orthorhombic Cu1 Na1 Sr1 (Cmcm) | first-order quasi-harmonic phonons in HSE06 (with r2SCAN's k-mesh correction) | proportion of the positive thermal expansion contribution cancelled by negative-Grüneisen phonons at 300 K in HSE06 0.00 %
Th3P4-type Nd3Te4 | first-order quasi-harmonic phonons in HSE06 (with r2SCAN's k-mesh correction) | proportion of the positive thermal expansion contribution cancelled by negative-Grüneisen phonons at 300 K in HSE06 0.00 %
GaF3 (R-3c) | first-order quasi-harmonic phonons in HSE06 (with r2SCAN's k-mesh correction) | proportion of the positive thermal expansion contribution cancelled by negative-Grüneisen phonons at 300 K in HSE06 1 % | lattice thermal expansion coefficient (1/a)(da/dT) at 300 K using HSE06 32.8 ppm/°C | HSE06 linear thermal expansivity parallel to b at T = 300 K 32.8 ppm/°C | c-axis CTE (HSE06, 300 K) 1.6 ppm/°C | CLTE in the direction of lowest expansion (HSE06, 300 K) 1.6 ppm/°C | highest directional linear thermal expansivity at T = 300 K calculated with HSE06 32.8 ppm/°C
Al (Fm-3m) | first-order quasi-harmonic phonons in HSE06 (with r2SCAN's k-mesh correction) | proportion of the positive thermal expansion contribution cancelled by negative-Grüneisen phonons at 300 K in HSE06 0.00 %
tetragonal Al1 K1 Te2 (I4/mcm) | first-order quasi-harmonic phonons in HSE06 (with r2SCAN's k-mesh correction) | proportion of the positive thermal expansion contribution cancelled by negative-Grüneisen phonons at 300 K in HSE06 0.00 %